Computed values

rev-vdW-DF2 predicts that Rh(CH2CHCH)(CO)2/Rh(111) has a shortest rhodium-rhodium bond from adsorbate to surface of 2.64 Å, a smallest bond length between C of the adsorbate and Rh of the surface of 2.01 Å, a maximum Rh-C bond length within the adsorbate of 1.97 Å, a length of the longest C-C bond within the adsorbed species of 1.46 Å, a maximum C-O bond length within the adsorbate of 1.23 Å and a length of the Rh–O bond in the adsorbed state of 2.36 Å.